Calculated properties

Task: estimate the HSE06 result for a neutral Te vacancy (site 2 of 3) in Pb8Se3Te5 [Pmm2] (32-atom cell).
Answer: mean outward NN displacement Δr around the defect -0.145 Å and maximum host-atom displacement Δr<sub>max</sub> 0.410 Å

Task: estimate the r2SCANh result for a neutral S vacancy defect in ordered Hf<sub>0.5</sub>Zr<sub>0.5</sub>S<sub>0.25</sub>Se<sub>1.75</sub> [P3m1, #156] (48 atoms/cell) (remark: doubtful: the moment doesn't fit the electron count, so bands are partly filled on this k-mesh).
Answer: calculated occupied-unoccupied gap 0.000 eV, net spin magnetisation per cell 1.5 μ_B and maximum local spin moment 0.169 μ_B

Q: What does rVV10 give for a substitutional P impurity at the Se site (site 4 of 5) in ordered Hf<sub>0.5</sub>Zr<sub>0.5</sub>S<sub>0.75</sub>Se<sub>1.25</sub> [P1, #1] (1/10 substitution)?
A: The substitutional energy is 1.76 eV.

Task: estimate the PBEsol result for O<sub>12</sub>TeW<sub>3</sub> [R-3, #148].
Answer: optical absorption threshold at 10 per micron 2.521 eV, spectral reflectance at 589 nm 28.83 %, RI at 589 nm 3.319, extinction coefficient κ (λ = 589 nm) 0.031, RI at 193 nm 0.980 and extinction coefficient κ (λ = 193 nm) 0.979

Task: estimate the PBEsol result for neutral Si on the Ge site (site 3 of 3) in ordered Si<sub>0.5</sub>Ge<sub>0.3</sub>Sn<sub>0.2</sub> [Imm2, #44] (vs. pure elements, 30 atoms/cell).
Answer: defect formation enthalpy ΔH<sub>f</sub> 0.05 eV

Q: What does HSE06 give for the (001) La<sub>2</sub>N<sub>4</sub>W surface [Fddd, #70] (9.8 Å thick)?
A: The calculated VBM–CBM gap is 2.14 eV.

Task: estimate the PBEsol result for Cd2MgZn3O6 [Cm].
Answer: volume 13.1 Å³ per atom

Task: estimate the r2SCAN result for the (11-20) surface of IrCo2Pt [R-3m] (13.2 Å film).
Answer: surface energy σ 2.25 J m⁻²

Task: estimate the optB88-vdW result for Bi substituting for Sn in BaAu2SnS4 [C2221] (1 in 4).
Answer: substitutional energy 1.04 eV

Q: What does r2SCAN give for the (110) RuZn<sub>4</sub> surface [I4/m, #87] (13.2 Å thick)?
A: The work function is 3.53 eV.

Q: What does r2SCAN give for BiCuPd<sub>5</sub> [P4/mmm, #123]?
A: The a-axis length is 3.899 Å, the c-axis length is 7.788 Å, the D<sub>calc</sub> is 11.29 g/cm3, the average nearest-neighbor distance ⟨d<sub>NN</sub>⟩ is 2.735 Å and the average distance d<sub>avg</sub> from Cu to the 12 nearest atoms is 2.737 Å.

Task: estimate the r2SCAN result for a slab cut parallel to the (101) plane of AuBaMg (thickness: approx. 12 Å, indexing: ordered cell).
Answer: work function 3.40 eV